When the triclinic Ba2V2O7 (010) surface (space group P-1, No. 2) is calculated with the study of adsorption in HSE06+D4 (starting from r2SCAN's structures), the H2O adsorption energy (HSE06+D4) is -0.92 eV, the NH3 adsorption energy (HSE06+D4) is -0.80 eV and the HSE06-D4 relative adsorption energy ΔΔE_ads(H2O − NH3) is -0.11 eV.

We ran the study of adsorption in HSE06+D4 (starting from r2SCAN's structures) on the rhombohedral Cs2Pt(IO3)6 (10-11) surface (space group R-3, No. 148) and found that its H2O adsorption energy (HSE06+D4) is -0.86 eV.

We ran the study of adsorption in HSE06+D4 (starting from r2SCAN's structures) on the (100) surface of spinel CoCr2O4 (space group Fd-3m) and found that its H2O adsorption energy (HSE06+D4) is -1.77 eV.

When the (111) surface of double perovskite Ba2NiMoO6 (space group Fm-3m) is calculated with the study of adsorption in HSE06+D4 (starting from r2SCAN's structures), the H2O adsorption energy (HSE06+D4) is -0.70 eV.

We ran the study of adsorption in HSE06+D4 (starting from r2SCAN+rVV10's structures) on the orthorhombic CuPtSbS2 (010) surface (space group Cmc21, No. 36) (slab: large) and found that its H2O adsorption energy (HSE06+D4) is -0.54 eV.

When the (0001) surface of Rh2O3 (space group R-3c) (slab: large) is calculated with the study of adsorption in HSE06+D4 (starting from r2SCAN's structures), the H2O adsorption energy (HSE06+D4) is -1.04 eV, the NH3 adsorption energy (HSE06+D4) is -1.40 eV and the HSE06-D4 relative adsorption energy ΔΔE_ads(H2O − NH3) is 0.36 eV.

We ran the study of adsorption in HSE06+D4 (starting from r2SCAN's structures) on the rhombohedral TlFe(BO3)2 (10-14) surface (space group R-3, No. 148) and found that its H2O adsorption energy (HSE06+D4) is -1.06 eV, its NH3 adsorption energy (HSE06+D4) is -1.34 eV and its HSE06-D4 relative adsorption energy ΔΔE_ads(H2O − NH3) is 0.28 eV.

When the (010) surface of wolframite InTaO4 (space group P2/c) (slab: large) is calculated with the study of adsorption in HSE06+D4 (starting from r2SCAN's structures), the H2O adsorption energy (HSE06+D4) is -1.05 eV, the NH3 adsorption energy (HSE06+D4) is -1.26 eV and the HSE06-D4 relative adsorption energy ΔΔE_ads(H2O − NH3) is 0.21 eV.

We ran the study of adsorption in HSE06+D4 (starting from r2SCAN's structures) on the tetragonal TbVO4 (100) surface (space group I41/amd, No. 141) and found that its H2O adsorption energy (HSE06+D4) is -0.89 eV, its NH3 adsorption energy (HSE06+D4) is -1.05 eV and its HSE06-D4 relative adsorption energy ΔΔE_ads(H2O − NH3) is 0.15 eV.

We ran the study of adsorption in HSE06+D4 (starting from r2SCAN's structures) on the (021) surface of MgPt3O6 (space group Cmmm) and found that its H2O adsorption energy (HSE06+D4) is -1.33 eV.

When the (010) surface of MgZn3O4 (space group Cm) is calculated with the study of adsorption in HSE06+D4 (starting from r2SCAN's structures), the H2O adsorption energy (HSE06+D4) is -1.58 eV.

When the (110) surface of Ti2Si2O7 (space group C2/m) is calculated with the study of adsorption in HSE06+D4 (starting from r2SCAN's structures), the H2O adsorption energy (HSE06+D4) is -1.03 eV, the NH3 adsorption energy (HSE06+D4) is -1.22 eV and the HSE06-D4 relative adsorption energy ΔΔE_ads(H2O − NH3) is 0.18 eV.

We ran the study of adsorption in HSE06+D4 (starting from r2SCAN+rVV10's structures) on the (0001) surface of KPb2(CO3)2F (space group P63/mmc) and found that its H2O adsorption energy (HSE06+D4) is -0.41 eV.